First-principles data

crystal & symmetry & case & theory & remark & result \\
\hline
Ti2RuCu & Fm-3m & - & vdW-DF2 & - & lowest optical phonon at the zone centre (negative if imaginary) 125.1 cm⁻¹ \\
FrKI$_{2}$ & R$\bar{3}$m, rhombohedral & +1.5% (0001) biaxial strain & r2SCAN+rVV10 & - & computed band gap 4.01 eV \\
Cs2Li4BrCl5 & I-42m & - & HISS+SOC & doubtful & hole mass (harmonic mean over directions) 1.839 m_e \\
CsZnP & P$\bar{6}$m2, hexagonal & - & GGA-PBEsol & doubtful & static dielectric constant 12.6 \\
AuGaTe$_{2}$ & I$\bar{4}$2d, tetragonal & [110] axis strained uniaxially by +1.2% & r²SCAN & - & lowest optical phonon at the zone centre (negative if imaginary) 18.46 cm⁻¹ \\
NaGaAsH & P3m1, trigonal & - & GGA-PBEsol & - & shear modulus (Hill average) 23.74 GPa; Young's modulus (Hill average) 57.95 GPa; elastic constant C11 102.7 GPa; elastic constant C12 30.38 GPa; elastic constant C13 15.13 GPa \\
ScBi3Se6 & R3m & - & PET-OMat-S+D3(BJ) (machine-learned potential) & - & formation energy -0.70 eV/atom \\
Ti$_{2}$VRh & P4/mmm, tetragonal & - & HSE06 & - & lowest optical phonon at the zone centre (negative if imaginary) 167.2 cm⁻¹ \\